{"compound": "TiSiC₂", "space_group": "R3m", "method": "HISS", "C13 [GPa]": 105.5, "C33 [GPa]": 436.8, "C44 [GPa]": 39.80, "ν (Hill average)": 0.321}
{"compound": "ordered Mg₀.₅Hg₀.₂₅Zn₀.₂₅Te", "space_group": "P4̄m2", "method": "DFT (PBEsol)", "C13 [GPa]": 34.50, "C33 [GPa]": 52.78, "C44 [GPa]": 18.38, "ν (Hill average)": 0.345, "aggregate compressional wave velocity VP [km s⁻¹]": 3.339, "polycrystalline transverse sound velocity [km s⁻¹]": 1.625}
{"compound": "SrAg₂Se₂", "space_group": "P3̄m1", "method": "N12", "C13 [GPa]": 33.66, "C33 [GPa]": 77.68, "C44 [GPa]": 17.75, "ν (Hill average)": 0.318, "aggregate compressional wave velocity VP [km s⁻¹]": 3.501, "polycrystalline transverse sound velocity [km s⁻¹]": 1.808}
{"compound": "CsScSe₂", "space_group": "R3̄m", "method": "DFT (PBEsol)", "C13 [GPa]": 25.46, "C33 [GPa]": 91.25, "C44 [GPa]": 27.55, "ν (Hill average)": 0.249, "aggregate compressional wave velocity VP [km s⁻¹]": 3.936, "polycrystalline transverse sound velocity [km s⁻¹]": 2.276}